Compound & Space group & System & Functional & Remark & Energy of formation [eV per atom] & experiment \\
\hline
Pt4Bi3Sb5 & R3 & - & r²SCAN & - & -0.4 & - \\
In3P2As & Imm2 & - & GGA-PBEsol & - & -0.2 & - \\
ordered Hf$_{0.5}$Zr$_{0.5}$N & P4/mmm & - & GGA-PBE & doubtful: it includes the strain energy of another functional's geometry & -1.8 & - \\
ordered Hg$_{0.25}$Zn$_{0.75}$Se & Cm & - & GGA-PBEsol & - & -0.5 & - \\
NbWS3Se & Cm & sheet, 1 layer & PBE+D3(BJ) & - & -0.9 & - \\
CsRbAgInCl$_{6}$ & F$\bar{4}$3m & - & PBE+D3 & doubtful: it includes the strain energy of another functional's geometry & -1.7 & - \\
Ga$_{8}$PN$_{7}$ & Fm$\bar{3}$m & - & MACE-MPA-0 (machine-learned potential) & - & 0.1 & - \\
KYF$_{4}$ & R$\bar{3}$m & - & GGA-PBEsol & - & -3.7 & - \\
SiSn & Cm & - & GGA-PBE & - & 0.1 & - \\
RbKNiF6 & F-43m & - & GGA-PBEsol & - & -2.2 & - \\
2H delafossite CuAlO$_{2}$ & - & - & RPBE & doubtful: it includes the strain energy of another functional's geometry & -1.9 & - \\
rock-salt ScN & - & - & GGA-PBEsol & doubtful: it includes the strain energy of another functional's geometry & -2.1 & formation enthalpy = -284.5 kJ/mol, or -1.474 eV/atom (single crystal, 298 K) \\
ScNbS$_{4}$ & P2/m & ultrathin sheet, 1-layer & PET-OMat-S (machine-learned potential) & doubtful: it includes the strain energy of another functional's geometry & -1.2 & - \\
Cd$_{2}$Hg$_{2}$Zn$_{4}$P$_{4}$Br$_{3}$Cl & Fmm2 & - & PET-OMAD-S (machine-learned potential) & - & -0.4 & - \\
Mn4CoNi3Al4Si4 & P-43m & - & PET-OMat-S (machine-learned potential) & - & -0.4 & - \\
TaCo$_{2}$Ni & R$\bar{3}$m & - & SevenNet-0 (machine-learned potential) & - & -0.3 & - \\
Bi1 Ge1 Sb1 Te4 & #160 & - & rev-vdW-DF2 & - & -0.2 & - \\
PtS$_{2}$ & Pa$\bar{3}$ & - & GGA-PBEsol & - & -0.2 & PtS2 (P-3m1): formation enthalpy = -108.8 kJ/mol \\
C2 Ca1 O6 Sr1 & No. 148 & - & MACE-MPA-0 (machine-learned potential) & - & -2.5 & - \\
Ti$_{4}$Al$_{2}$CN & P$\bar{3}$m1 & - & GGA-PBE & doubtful: it includes the strain energy of another functional's geometry & -1.0 & - \\
KLi$_{4}$TaO$_{5}$ & P$\bar{1}$ & - & MS2 & doubtful: it includes the strain energy of another functional's geometry & -2.4 & - \\
HgTe & F$\bar{4}$3m & - & r2SCAN+D3(BJ) & doubtful: it includes the strain energy of another functional's geometry & -0.2 & formation enthalpy = -33.9 kJ/mol, or -0.176 eV/atom (298 K) \\
KF & Fm-3m & - & PBE+D3 & doubtful: it includes the strain energy of another functional's geometry & -2.8 & formation enthalpy = -134.5 kcal/mol (from solid metal and gaseous halogen) \\
BaLaFe$_{2}$O$_{6}$ & Fm$\bar{3}$m & - & GGA-PBEsol & - & -2.3 & - \\